Simulation summary

Q: What does DFT-LDA give for SrCaAuP (space group F-43m)?
A: The CBM effective mass is 0.12 m0.

Q: What does GLLB-SC give for TiSi3C4 (space group P-4m2) (remark: doubtful)?
A: The CBM effective mass is 0.39 m0.

Task: estimate the DFT-LDA result for BaPbSe2 (space group P4/mmm).
Answer: CBM effective mass 0.14 m0

Task: estimate the r2SCAN meta-GGA result for KNaCdSnS4 (space group I-4).
Answer: CBM effective mass 0.32 m0

Task: estimate the PBEsol+D3(BJ) result for SrLaAgSe3 (space group C2/m).
Answer: CBM effective mass 0.42 m0

Task: estimate the r2SCAN meta-GGA result for In2Ga2AlN5 (space group I-4m2).
Answer: CBM effective mass 0.14 m0

Task: estimate the HLE16 result for Mg2SiTe2Se2 (space group Fmm2).
Answer: CBM effective mass 1.08 m0

Task: estimate the vdW-DF2 result for Hf3Pt2SSe9 (space group P3m1).
Answer: CBM effective mass 0.57 m0

Task: estimate the r2SCAN meta-GGA result for RbCdYBrCl5 (space group P1).
Answer: CBM effective mass 0.75 m0

Task: estimate the DFT (PBEsol) result for SrPb4Se5 (space group Immm) (remark: doubtful).
Answer: CBM effective mass 0.28 m0

Task: estimate the DFT (PBEsol) result for La2Al2SeS3 (space group Pm).
Answer: CBM effective mass 0.59 m0

Q: What does DFT-LDA give for MgAl2Se4 (space group I-42m)?
A: The CBM effective mass is 0.18 m0.

Q: What does r2SCAN meta-GGA give for Al5P2As2Sb (space group Imm2)?
A: The CBM effective mass is 0.36 m0.

Q: What does DFT (PBEsol) give for beta-CsSiH3?
A: The CBM effective mass is 0.87 m0.

Task: estimate the DFT (PBEsol) result for NaBeN (space group P6_3/mmc).
Answer: CBM effective mass 0.27 m0

Task: estimate the mTASK result for InScO3 (space group Imma).
Answer: CBM effective mass 0.39 m0